First-principles data

crystal & space group & theory & compression modulus [GPa] \\
\hline
Ag2HgSnTe2Se2 & P1 & r2SCAN+rVV10 & 35 \\
Y$_{3}$MgO & Pm-3m, No. 221 & r2SCAN+rVV10 & 75 \\